First-principles data

L12 TiPt₃ (Pm3̄m), (111) surface, d_slab = 6.8 Å / PBEsol / E_surf 2.13 J m⁻²
Hg1 Mg3 S1 Te3 (P3m1), (112̄0) surface, d_slab = 11.1 Å / PET-MAD-S 1.6 (machine-learned potential) / E_surf 0.25 J m⁻²
Cu1 Se2 Tl1 (I4̄2d), (110) surface, d_slab = 6.2 Å / PBEsol / E_surf 0.35 J m⁻²
Lu1 Na1 S1 Se1 (I4₁md), (100) surface, d_slab = 11.2 Å / vdW-DF-cx (remark: doubtful: it includes the strain energy of another functional's geometry) / E_surf 0.51 J m⁻²
YZrPt2 (Amm2), (010) surface, 3.5 Å film / PBEsol / E_surf 1.56 J m⁻²
KI (Fm-3m), (001) surface, 18.0 Å film / MACE-MPA-0 (machine-learned potential) / E_surf 0.09 J m⁻²; vs experiment: surface energy = 0.139 J/m² ((001) face, extrapolated to 0 K, cleavage or contact angle)
Au1 P1 S4 (I4̄), (100) surface, d_slab = 9.8 Å / PBEsol (remark: doubtful: it includes the strain energy of another functional's geometry) / E_surf -0.13 J m⁻²
Os2 Sc1 (P6₃/mmc), (101̄0) surface, d_slab = 4.5 Å / PBEsol / E_surf 2.72 J m⁻²
D022 ZrAl₃, (100) surface, d_slab = 7.9 Å / LDA / E_surf 2.02 J m⁻²
Cu2O (Pn-3m), (111) surface, 4.9 Å film / PBEsol / E_surf 0.90 J m⁻²
Ag1 Al1 Co1 (I4mm), (100) surface, d_slab = 4.3 Å / r²SCAN / E_surf 1.94 J m⁻²
rock-salt MnO (Fm-3m), (001) surface, 10.8 Å film / PBEsol (remark: not the ground state) / E_surf 0.64 J m⁻²